| Formula | Symmetry | Case | Method | Result |
|---|---|---|---|---|
| Zr10RhSnSb4 | I422 | - | r²SCAN+DMFT at 600 K with a fixed double counting, paramagnetic | charge gap of the paramagnetic DMFT solution 0.0 eV; DFT+DMFT mass enhancement factor 1.01; linear specific-heat coefficient γ (DMFT, per f.u.) 26.7 mJ/(mol K²); largest instantaneous local magnetic moment along one axis from DMFT 1.24 μB; largest long-lived local moment of the paramagnet along a single axis from dynamical mean-field theory 0.07 μB |
| V₃Co₂Pd₂Cu | #123 | double counting: fixed, bands: pbesol, kelvin: 600 | PBEsol+DMFT at 600 K with a fixed double counting, paramagnetic | charge gap of the paramagnetic DMFT solution 0.0 eV; DFT+DMFT mass enhancement factor 1.36; linear specific-heat coefficient γ (DMFT, per f.u.) 29.6 mJ/(mol K²); largest long-lived local moment of the paramagnet along a single axis from dynamical mean-field theory 0.37 μB; largest instantaneous local magnetic moment along one axis from DMFT 1.93 μB |
| TiMnGe | #189 | double counting: fixed, bands: pbesol, kelvin: 600 | PBEsol+DMFT at 600 K with a fixed double counting, paramagnetic | charge gap of the paramagnetic DMFT solution 0.0 eV; long-lived local magnetic moment (DMFT) 2.11 μB; instantaneous local moment from dynamical mean-field theory 2.77 μB |
| Co5Ni3 | Pn-3m | u: 6.6, double counting: fixed, bands: pbesol, kelvin: 600 | PBEsol+DMFT at 600 K with U = 6.6 eV and a fixed double counting, paramagnetic | charge gap of the paramagnetic DMFT solution 0.0 eV; DFT+DMFT mass enhancement factor 3.88; linear specific-heat coefficient γ (DMFT, per f.u.) 422.2 mJ/(mol K²); largest long-lived local moment of the paramagnet along a single axis from dynamical mean-field theory 1.33 μB; largest instantaneous local magnetic moment along one axis from DMFT 1.78 μB |
| CoRu₂ | #164 | double counting: fixed, bands: pbesol, kelvin: 600 | PBEsol+DMFT at 600 K with a fixed double counting, paramagnetic | charge gap of the paramagnetic DMFT solution 0.0 eV; DFT+DMFT mass enhancement factor 1.97; linear specific-heat coefficient γ (DMFT, per f.u.) 25.0 mJ/(mol K²); largest long-lived local moment of the paramagnet along a single axis from dynamical mean-field theory 0.90 μB; largest instantaneous local magnetic moment along one axis from DMFT 1.70 μB |
| ZrTi₅C₆ | #12 | - | PBEsol+DMFT at 600 K with a fixed double counting, paramagnetic | charge gap of the paramagnetic DMFT solution 0.0 eV; DFT+DMFT mass enhancement factor 1.04; linear specific-heat coefficient γ (DMFT, per f.u.) 4.3 mJ/(mol K²); largest instantaneous local magnetic moment along one axis from DMFT 1.49 μB; largest long-lived local moment of the paramagnet along a single axis from dynamical mean-field theory 0.02 μB |
| Fe₆GaAl₅ | #65 | - | PBEsol+DMFT at 600 K with a fixed double counting, paramagnetic | charge gap of the paramagnetic DMFT solution 0.0 eV; largest instantaneous local magnetic moment along one axis from DMFT 2.17 μB; largest long-lived local moment of the paramagnet along a single axis from dynamical mean-field theory 1.59 μB |
| Ta₂Mn₃Cu | #194 | - | PBEsol+DMFT at 600 K with a fixed double counting, paramagnetic | charge gap of the paramagnetic DMFT solution 0.0 eV; DFT+DMFT mass enhancement factor 1.97; linear specific-heat coefficient γ (DMFT, per f.u.) 24.4 mJ/(mol K²); largest instantaneous local magnetic moment along one axis from DMFT 2.30 μB; largest long-lived local moment of the paramagnet along a single axis from dynamical mean-field theory 0.98 μB |
| TiTaFe6 | R-3m | double counting: fixed, bands: r2scan, kelvin: 600 | r²SCAN+DMFT at 600 K with a fixed double counting, paramagnetic | charge gap of the paramagnetic DMFT solution 0.0 eV; largest long-lived local moment of the paramagnet along a single axis from dynamical mean-field theory 1.10 μB; largest instantaneous local magnetic moment along one axis from DMFT 2.07 μB |
| CoCu | P-6m2 | - | PBEsol+DMFT at 600 K with a fixed double counting, paramagnetic | charge gap of the paramagnetic DMFT solution 0.0 eV; DFT+DMFT mass enhancement factor 2.77; linear specific-heat coefficient γ (DMFT, per f.u.) 33.3 mJ/(mol K²); largest instantaneous local magnetic moment along one axis from DMFT 1.65 μB; largest long-lived local moment of the paramagnet along a single axis from dynamical mean-field theory 1.00 μB |
| Ba₂TiVO₆ | #141 | double counting: following, bands: r2scan, kelvin: 600 | r²SCAN+DMFT at 600 K, paramagnetic | charge gap of the paramagnetic DMFT solution 0.0 eV; largest long-lived local moment of the paramagnet along a single axis from dynamical mean-field theory 0.74 μB; largest instantaneous local magnetic moment along one axis from DMFT 1.57 μB |
| Ta₈Mn₇In₅ | #47 | - | PBEsol+DMFT at 600 K with a fixed double counting, paramagnetic | charge gap of the paramagnetic DMFT solution 0.0 eV; DFT+DMFT mass enhancement factor 1.12; linear specific-heat coefficient γ (DMFT, per f.u.) 20.7 mJ/(mol K²); largest instantaneous local magnetic moment along one axis from DMFT 1.76 μB; long-lived local magnetic moment (DMFT) 0.12 μB |